First-principles data

crystal & symmetry & theory & volume [Å³/atom] \\
\hline
Ga₃ZnV₄ & Pmna, #53 & r²SCAN & 13.9 \\